Relaxed structures from a DFT study of Al on Ga's site at the As core of the 90° Shockley partial in GaAs (F-43m)

They can include metastable forms and reference structures, such as a clean host or a free molecule. Learned potentials proposed many of the starting structures, and made any amorphous part.

The defect in the dipole's cell (AlAs288Ga287, charge -3, net moment 1 μB), relaxed in r2SCAN:
576
Lattice="19.6274 -19.6999 0.0151 21.968 19.6999 -0.0305 0 0 16.0337" pbc="T T T"
As 20.424 -16.826 0.035
Ga 22.712 -15.994 0.027
As 15.672 -13.545 0.02
As 22.618 -13.535 0.019
Ga 17.989 -12.72 0.021
Ga 24.9 -12.669 0.007
As 10.98 -10.26 0.022
As 17.968 -10.255 0.016
As 24.88 -10.226 0.005
Ga 13.312 -9.426 0.004
Ga 20.288 -9.435 0.013
As 20.332 -6.975 0.013
As 27.215 -6.972 0.001
Ga 29.524 -6.174 0.013
Ga 8.6 -6.117 0.021
Ga 15.704 -6.145 0.008
Ga 22.654 -6.146 0.009
As 8.509 -3.659 0.025
As 15.834 -3.687 0.003
As 22.786 -3.688 0.01
As 29.585 -3.723 0.004
Ga 3.822 -2.864 0.029
Ga 18.195 -2.872 0.01
Ga 25.117 -2.852 0.002
As 18.532 -0.427 0.009
Ga 20.858 0.416 0
As 35.436 2.808 0.011
As 21.133 2.867 0
As 14.351 3.003 -0.006
Ga 30.602 3.613 0.026
Ga 23.466 3.704 -0.006
Ga 37.743 3.689 0.006
Ga 16.633 3.752 0.001
As 30.598 6.106 -0.002
As 16.705 6.186 -0.001
As 23.577 6.161 -0.003
Ga 32.939 6.943 -0.003
Ga 19.001 6.988 -0.003
Ga 25.909 6.979 -0.006
As 12.13 9.43 -0.011
As 19.027 9.43 -0.004
As 25.946 9.442 -0.005
Ga 14.439 10.198 -0.001
Ga 21.323 10.264 -0.004
Ga 28.272 10.267 -0.003
As 14.426 12.624 0.014
As 21.291 12.715 -0.004
As 28.249 12.731 -0.008
Ga 23.59 13.544 -0.005
As 23.492 15.997 -0.004
Ga 18.876 16.794 -0.02
Ga 31.914 -3.019 0.128
As 3.476 -0.412 0.106
Ga 1.139 0.417 0.069
Ga 7.913 0.403 0.068
Ga 13.879 0.621 0.278
As 32.477 -0.628 0.525
Ga 11.639 0.614 1.312
As 34.74 -0.653 1.702
Ga 12.18 -6.056 1.95
As 12.243 -3.571 1.859
As 10.962 2.936 1.901
As 16.954 -16.842 2.041
Ga 19.256 -16 2.039
As 19.155 -13.544 2.026
As 26.043 -13.495 1.996
Ga 14.453 -12.768 2.026
Ga 21.461 -12.717 2.021
As 14.461 -10.277 2.017
As 21.439 -10.259 2.016
As 28.305 -10.239 1.993
Ga 30.611 -9.472 2.007
Ga 9.819 -9.399 2.031
Ga 16.793 -9.444 2.022
Ga 23.743 -9.42 2.014
As 16.842 -6.972 2.026
As 23.786 -6.968 2.012
As 30.608 -7.045 2.016
As 9.832 -6.902 2.021
Ga 19.18 -6.156 2.019
Ga 26.097 -6.144 2.007
As 5.035 -3.669 2.038
As 19.315 -3.695 2.024
As 26.213 -3.691 2.008
Ga 35.133 -3.068 1.969
Ga 21.658 -2.858 2.011
Ga 28.533 -2.886 2.026
Ga 14.685 -2.813 1.986
As 21.979 -0.411 2
As 28.864 -0.439 2
Ga 17.493 0.408 2.035
Ga 24.348 0.422 1.961
Ga 39.25 0.397 2.037
As 4.236 2.876 2.014
As 17.709 2.866 2.005
As 24.624 2.875 1.985
Ga 34.116 3.536 2.013
Ga 20.013 3.696 2.007
Ga 26.995 3.675 1.982
Ga 6.487 3.763 1.971
Ga 13.204 3.825 1.972
As 27.079 6.148 1.988
As 34.091 6.052 1.997
As 13.265 6.243 2.001
As 20.124 6.151 2.004
Ga 8.699 7.029 1.951
Ga 15.573 6.985 2.005
Ga 22.434 6.985 2.003
Ga 29.427 6.96 2.003
As 15.584 9.414 2.009
As 22.473 9.442 2.002
As 29.457 9.445 1.997
Ga 17.876 10.234 2
Ga 24.788 10.272 2.001
As 17.843 12.673 1.995
As 24.766 12.732 2.002
Ga 20.121 13.525 1.999
Ga 27.083 13.57 2.004
As 20.016 15.974 1.996
Ga 22.29 16.816 1.994
As 21.96 19.27 2.013
Ga 32.92 -6.332 2.056
As 32.899 -3.932 2.125
Ga 7.353 -2.79 2.074
As 15.204 -0.401 2.064
Ga 4.664 0.427 2.09
As 31.675 2.791 2.077
As 7.046 -0.335 2.217
Ga 31.176 0.362 2.321
As 11.752 -0.361 3.639
Ga 11.194 -2.752 3.919
Ga 9.852 3.81 3.931
As 9.842 6.241 3.945
As 20.431 -16.829 4.036
Ga 22.721 -15.991 4.034
As 15.635 -13.598 4.027
As 22.617 -13.536 4.023
Ga 17.959 -12.752 4.027
Ga 24.908 -12.7 4.014
As 10.978 -10.28 4.03
As 17.956 -10.284 4.021
As 24.881 -10.248 4.014
Ga 20.277 -9.452 4.019
Ga 13.297 -9.406 4.013
Ga 27.179 -9.423 4.003
As 20.33 -6.991 4.016
As 27.206 -6.98 4.011
As 13.323 -6.911 3.989
Ga 29.513 -6.188 4.021
Ga 15.678 -6.119 4.027
Ga 22.647 -6.149 4.013
Ga 8.678 -6.006 4.032
As 36.247 -3.798 4.017
As 15.778 -3.65 4.036
As 22.781 -3.694 4.01
As 29.587 -3.749 4.03
As 8.707 -3.496 4.038
Ga 3.788 -2.876 4.029
Ga 18.161 -2.856 4.022
Ga 25.106 -2.857 4.009
As 3.445 -0.421 4.033
As 25.395 -0.408 3.993
As 37.998 -0.446 3.952
Al 35.481 0.255 3.968
Ga 1.117 0.411 4.024
Ga 20.858 0.414 4.026
Ga 27.729 0.425 3.987
As 35.325 2.739 4.009
As 14.278 2.871 3.96
As 21.145 2.867 4.005
As 28.113 2.867 4.01
As 7.571 3.002 3.999
Ga 37.668 3.624 4.003
Ga 16.575 3.683 4.004
Ga 23.481 3.699 3.998
As 16.678 6.136 4.009
As 30.567 6.134 4.028
As 23.592 6.162 4
Ga 32.927 6.915 4.012
Ga 12.133 7.028 4.002
Ga 18.979 6.961 4.008
Ga 25.926 6.987 3.998
As 19.011 9.412 4.007
As 12.129 9.451 4.004
As 25.969 9.458 4
Ga 14.444 10.194 4.023
Ga 21.309 10.25 4.006
Ga 28.301 10.301 4.004
As 14.428 12.609 4.045
As 21.274 12.704 4.004
As 28.31 12.786 4.001
Ga 16.694 13.471 4.003
Ga 23.573 13.533 4.002
As 23.464 15.985 3.999
Ga 18.846 16.825 3.988
Ga 31.872 -2.914 4.112
As 18.51 -0.411 4.079
Ga 14.05 0.396 4.052
Ga 30.513 3.66 4.069
As 32.346 -0.535 4.22
Ga 8.079 0.615 4.299
Ga 10.314 0.607 5.336
As 10.938 2.932 5.911
As 16.928 -16.856 6.03
Ga 19.237 -16.017 6.031
As 19.144 -13.556 6.031
As 26.04 -13.496 6.03
Ga 14.437 -12.784 6.028
Ga 21.453 -12.726 6.027
As 14.455 -10.291 6.011
As 21.431 -10.267 6.024
As 28.308 -10.247 6.002
Ga 16.788 -9.459 6.021
Ga 30.608 -9.459 6.019
Ga 9.817 -9.406 6.033
Ga 23.735 -9.426 6.014
As 16.843 -6.99 6.015
As 23.774 -6.973 6.017
As 30.61 -7.036 6.025
As 9.83 -6.91 6.033
Ga 19.179 -6.168 6.017
Ga 12.175 -6.061 6.013
Ga 26.084 -6.148 6.013
As 5.009 -3.699 6.021
As 19.313 -3.71 6.012
As 26.19 -3.698 6.018
As 12.231 -3.57 6.01
Ga 35.142 -2.983 6.05
Ga 21.653 -2.872 6.011
Ga 28.503 -2.881 6.023
Ga 7.312 -2.811 6.02
As 21.968 -0.423 6.016
As 28.781 -0.438 5.999
Ga 24.288 0.431 5.998
Ga 39.194 0.377 5.959
As 4.23 2.879 6.023
As 17.689 2.86 6.014
As 24.602 2.88 6.012
Ga 34.077 3.493 6.036
Ga 13.229 3.722 5.974
Ga 20.008 3.681 6.007
Ga 26.961 3.7 6.015
Ga 6.491 3.763 6.026
As 34.079 6.024 6.015
As 20.121 6.14 6.009
As 13.254 6.17 5.991
As 27.066 6.165 6.013
Ga 8.703 7.016 5.964
Ga 15.555 6.964 6.015
Ga 22.435 6.972 6.006
Ga 29.414 6.974 6.033
As 15.576 9.401 6.03
As 22.471 9.43 6.006
As 29.451 9.453 6.017
Ga 17.868 10.231 6.012
Ga 24.785 10.256 6.005
As 17.835 12.673 6.015
As 24.756 12.715 6.001
Ga 20.112 13.532 6.004
Ga 27.07 13.547 5.999
As 20.007 15.984 5.997
Ga 22.283 16.825 6
As 21.956 19.28 5.989
Ga 32.91 -6.277 6.055
As 32.902 -3.876 6.091
Ga 14.641 -2.785 6.062
As 34.796 -0.6 6.12
As 6.759 -0.4 6.1
Ga 31.148 0.265 6.145
Ga 4.478 0.415 6.063
Ga 17.317 0.415 6.077
As 31.64 2.743 6.062
As 14.923 -0.333 6.204
As 10.204 -0.386 7.641
Ga 10.819 -2.776 7.918
Ga 9.868 3.782 7.931
As 20.419 -16.832 8.035
Ga 22.707 -15.999 8.034
As 15.649 -13.57 8.033
As 22.614 -13.541 8.03
Ga 17.969 -12.735 8.034
Ga 24.895 -12.675 8.021
As 10.973 -10.281 8.038
As 17.955 -10.269 8.03
As 24.873 -10.234 8.02
Ga 13.302 -9.44 8.017
Ga 20.276 -9.445 8.027
Ga 27.176 -9.426 8.005
As 13.352 -6.959 7.994
As 20.319 -6.986 8.027
As 27.197 -6.987 8.014
Ga 15.699 -6.152 8.021
Ga 22.638 -6.154 8.022
Ga 29.501 -6.193 8.023
Ga 8.6 -6.119 8.037
As 29.566 -3.76 8.023
As 8.51 -3.66 8.04
As 15.83 -3.693 8.017
As 22.757 -3.699 8.023
Ga 3.817 -2.864 8.036
Ga 18.191 -2.877 8.022
Ga 25.078 -2.861 8.014
As 38.205 -0.451 8.023
As 18.526 -0.432 8.022
As 25.35 -0.41 8.015
Ga 1.117 0.409 8.041
Ga 20.848 0.414 8.009
Ga 27.681 0.415 7.977
As 35.387 2.751 8.021
As 7.626 2.885 8.005
As 21.132 2.864 8.018
As 28.099 2.855 8.023
As 14.354 3.003 8.011
Ga 16.638 3.749 8.019
Ga 23.465 3.7 8.02
Ga 37.688 3.66 8.006
As 30.567 6.105 8.04
As 9.837 6.216 7.963
As 16.709 6.183 8.02
As 23.579 6.158 8.017
Ga 32.919 6.913 8.016
Ga 12.135 6.997 7.991
Ga 19.004 6.988 8.014
Ga 25.91 6.977 8.022
As 12.132 9.426 7.996
As 19.026 9.432 8.015
As 25.946 9.44 8.017
Ga 14.432 10.221 8.031
Ga 21.323 10.264 8.01
Ga 28.273 10.261 8.025
As 21.286 12.716 8.006
As 28.25 12.727 8.013
Ga 16.69 13.476 8.029
Ga 23.586 13.543 8.006
As 23.485 15.997 7.998
Ga 18.854 16.798 8.014
As 36.244 -3.799 8.062
Ga 31.852 -2.939 8.087
As 32.25 -0.558 8.149
As 3.462 -0.414 8.101
Ga 35.845 0.286 8.116
Ga 7.914 0.402 8.079
Ga 30.511 3.615 8.062
As 14.407 12.65 8.057
Ga 13.884 0.62 8.293
Ga 11.641 0.614 9.327
As 12.243 -3.573 9.874
As 10.963 2.936 9.917
As 16.96 -16.837 10.033
Ga 19.258 -16 10.038
As 19.157 -13.543 10.034
As 26.043 -13.498 10.009
Ga 14.451 -12.77 10.039
Ga 21.461 -12.72 10.032
As 14.459 -10.279 10.03
As 21.434 -10.263 10.029
As 28.31 -10.241 10.004
Ga 30.622 -9.478 10.013
Ga 9.817 -9.403 10.046
Ga 16.791 -9.446 10.037
Ga 23.736 -9.429 10.027
As 30.62 -7.055 10.013
As 16.837 -6.975 10.041
As 23.769 -6.979 10.025
As 9.831 -6.905 10.036
Ga 19.174 -6.16 10.035
Ga 26.077 -6.162 10.017
Ga 12.179 -6.059 9.964
As 5.034 -3.666 10.048
As 19.302 -3.7 10.042
As 26.171 -3.712 10.015
Ga 21.641 -2.864 10.03
Ga 28.478 -2.904 10.009
Ga 14.685 -2.815 10.002
As 28.745 -0.457 9.967
As 34.644 -0.5 10.049
As 21.917 -0.413 10.04
Ga 24.252 0.431 10.019
Ga 39.318 0.408 10.005
As 4.233 2.875 10.023
As 17.71 2.861 10.024
As 24.604 2.876 10.029
Ga 34.141 3.517 10.025
Ga 20.014 3.691 10.026
Ga 26.978 3.684 10.039
Ga 6.485 3.76 9.983
Ga 13.205 3.826 9.988
As 34.09 6.04 10.016
As 20.126 6.146 10.019
As 13.265 6.245 10.017
As 27.071 6.153 10.031
Ga 8.701 7.028 9.964
Ga 15.572 6.988 10.023
Ga 22.435 6.984 10.021
As 15.583 9.42 10.029
As 22.474 9.442 10.017
As 29.457 9.433 10.031
Ga 17.877 10.235 10.023
Ga 24.788 10.274 10.019
As 17.848 12.672 10.025
As 24.766 12.734 10.014
Ga 20.126 13.522 10.014
Ga 27.083 13.573 10.019
As 20.03 15.969 10.008
Ga 22.301 16.812 10.005
As 22.005 19.268 10.014
Ga 32.898 -6.216 10.079
As 32.883 -3.79 10.128
Ga 35.136 -2.872 10.051
Ga 7.352 -2.789 10.086
As 15.205 -0.403 10.083
Ga 31.12 0.282 10.147
Ga 4.658 0.427 10.088
Ga 17.496 0.404 10.055
As 31.695 2.731 10.068
Ga 29.427 6.942 10.054
As 7.042 -0.334 10.225
As 11.751 -0.361 11.655
Ga 11.193 -2.752 11.935
Ga 35.923 0.371 11.885
Ga 9.851 3.813 11.947
As 20.429 -16.826 12.045
Ga 22.719 -15.995 12.046
As 15.677 -13.548 12.039
As 22.613 -13.543 12.037
Ga 17.992 -12.723 12.039
Ga 24.903 -12.715 12.029
As 10.978 -10.274 12.044
As 17.97 -10.262 12.036
As 24.866 -10.268 12.028
Ga 27.163 -9.461 12.015
Ga 13.3 -9.401 12.026
Ga 20.288 -9.441 12.034
As 20.331 -6.984 12.034
As 27.167 -7.03 12.021
As 13.323 -6.907 12.005
Ga 29.478 -6.301 12.014
Ga 22.645 -6.15 12.029
Ga 15.679 -6.117 12.044
Ga 8.677 -6.004 12.047
As 29.483 -3.893 11.998
As 36.266 -3.767 12.027
As 22.768 -3.697 12.029
Ga 3.798 -2.873 12.043
Ga 18.16 -2.857 12.045
Ga 25.088 -2.868 12.02
As 3.467 -0.418 12.046
As 25.354 -0.418 12.019
As 38.259 -0.433 12.017
Ga 1.15 0.42 12.03
Ga 27.679 0.383 11.959
As 28.145 2.822 12.038
As 35.44 2.82 12.02
As 14.276 2.871 11.977
As 21.138 2.867 12.033
As 7.567 3.005 12.014
Ga 16.574 3.678 12.02
Ga 23.47 3.706 12.03
Ga 37.742 3.689 12.007
As 16.679 6.131 12.022
As 9.843 6.244 11.961
As 23.587 6.168 12.026
Ga 32.937 6.924 12.019
Ga 12.135 7.033 12.019
Ga 18.98 6.954 12.023
Ga 25.919 6.997 12.026
As 19.017 9.402 12.02
As 12.131 9.458 12.021
As 25.967 9.467 12.022
Ga 14.44 10.224 12.03
Ga 21.313 10.248 12.021
Ga 28.301 10.307 12.024
As 14.426 12.651 12.042
As 21.284 12.7 12.017
As 28.309 12.791 12.018
Ga 16.702 13.496 12.024
Ga 23.581 13.534 12.017
As 23.476 15.986 12.012
Ga 18.885 16.811 12.013
As 15.776 -3.649 12.055
As 8.705 -3.494 12.053
Ga 31.716 -3.022 12.146
As 18.498 -0.412 12.111
Ga 14.049 0.396 12.07
Ga 20.839 0.416 12.072
Ga 30.59 3.557 12.086
As 30.595 6.068 12.064
Ga 8.073 0.616 12.313
As 31.234 -0.62 12.58
Ga 10.31 0.607 13.351
As 28.955 -0.59 13.797
As 34.911 -0.466 13.906
As 10.934 2.932 13.928
As 19.16 -13.54 14.049
As 26.04 -13.495 14.048
Ga 14.501 -12.717 14.041
Ga 21.465 -12.72 14.046
As 21.434 -10.263 14.041
As 14.483 -10.243 14.029
As 28.311 -10.245 14.02
Ga 30.615 -9.458 14.042
Ga 9.818 -9.401 14.046
Ga 16.813 -9.431 14.039
Ga 23.736 -9.432 14.032
As 16.856 -6.969 14.034
As 23.769 -6.982 14.034
As 30.615 -7.032 14.043
As 9.83 -6.906 14.049
Ga 19.191 -6.155 14.038
Ga 26.078 -6.178 14.028
Ga 12.176 -6.058 14.03
As 5.009 -3.693 14.04
As 19.323 -3.7 14.035
As 26.163 -3.732 14.029
As 12.229 -3.569 14.028
Ga 28.474 -2.983 13.99
Ga 21.663 -2.865 14.038
Ga 35.119 -2.931 14.009
Ga 7.314 -2.809 14.039
Ga 24.316 0.431 14.04
Ga 39.352 0.422 14.012
As 4.225 2.881 14.043
As 17.683 2.86 14.033
As 24.617 2.881 14.031
Ga 13.225 3.724 13.991
Ga 20.001 3.683 14.03
Ga 26.984 3.691 14.014
Ga 34.25 3.662 14.037
Ga 6.489 3.763 14.044
As 20.118 6.14 14.028
As 34.151 6.136 14.027
As 13.251 6.173 14.009
As 27.074 6.159 14.027
Ga 8.705 7.017 13.983
Ga 15.553 6.962 14.022
Ga 22.428 6.978 14.026
Ga 29.426 6.962 14.037
As 15.578 9.4 14.027
As 22.47 9.435 14.025
As 29.456 9.446 14.028
Ga 17.875 10.218 14.02
Ga 24.783 10.264 14.024
As 17.855 12.658 14.012
As 24.757 12.721 14.021
Ga 20.132 13.522 14.022
Ga 27.071 13.554 14.016
As 20.041 15.974 14.015
Ga 22.314 16.821 14.022
As 22.055 19.284 14.029
As 16.964 -16.829 14.054
Ga 19.265 -15.999 14.055
Ga 32.92 -6.269 14.065
As 32.896 -3.845 14.097
Ga 14.639 -2.785 14.082
As 6.759 -0.397 14.121
As 21.987 -0.418 14.05
Ga 4.478 0.418 14.089
Ga 17.309 0.415 14.104
As 31.92 2.791 14.107
As 14.917 -0.333 14.225
Ga 32.64 0.392 14.294
As 10.202 -0.385 15.659
Ga 10.818 -2.774 15.936
Ga 27.944 0.41 15.949
Ga 35.965 0.368 15.903
Ga 9.866 3.782 15.949
Ga 27.185 -9.417 16.024
As 13.356 -6.949 16.014
As 36.265 -3.81 15.992
As 25.524 -0.413 15.982
As 38.269 -0.442 16.011
As 7.624 2.886 16.025
As 28.187 2.861 15.994
As 9.836 6.217 15.983
Ga 12.133 7 16.012
Ga 16.707 13.456 16.008
